Calculated properties

The Va(In)⁰ defect in orthorhombic InAsTe (Pnma) was studied in r2SCAN+rVV10, where its vacancy-induced Δμ_tot equals 0.00 Bohr magnetons.
Within DFT-r2SCAN, the Va(In)⁰ defect in hexagonal indium hafnium nitride InHf₄N₃ (P6₃/mmc) is found to have a vacancy-induced Δμ_tot of 0.00 Bohr magnetons.
Within DFT-r2SCAN, the Va(Ga)⁰ defect in monoclinic intermetallic Y₂PdGa (P2₁/m) is found to have a vacancy-induced Δμ_tot of 0.00 Bohr magnetons.
The Va(Zn)⁰ defect in wurtsalt ZnZrN₂ (P3m1) was studied in DFT-r2SCAN, where its vacancy-induced Δμ_tot equals 0.00 Bohr magnetons.
The Va(O)⁰ defect in lead-tin yellow type I (Pb₂SnO₄) (P4₂/mbc) was studied in DFT-r2SCAN, where its vacancy-induced Δμ_tot equals 0.00 Bohr magnetons.
The Va(In)⁰ defect in chalcopyrite LiInTe₂ (I4̄2d) was studied in r2SCAN+rVV10, where its vacancy-induced Δμ_tot equals 1 Bohr magnetons.
Within DFT-HSE06, a neutral Se vacancy in rock-salt MgSe (Fm-3m) is found to have a vacancy-induced Δμ_tot of 0.00 Bohr magnetons.
Within DFT-r2SCAN, a neutral O vacancy in BaGe2O5 (Cmce) is found to have a vacancy-induced Δμ_tot of 0.00 Bohr magnetons.